Calculated properties

Calculations on an O atom (bonded to 1 In, 1 Ga and 2 Zn; 2.25 Å from the defect) at interstitial H (charge -1; as H on metal; nearest metals Zn at 1.6 Å, Ga at 2.0 Å, Zn at 2.2 Å, Zn at 2.8 Å and Ga at 2.9 Å) in a-InGaZnO4 (cooling rate 3 K/ps) with HSE06 on r2SCAN geometries (remark: such values missed their lab check; a learned potential made the glass; usually not the lowest form at this charge; the sign means little, as η is near 1) yield a ¹⁷O QCC (C_Q) of -1.49 MHz.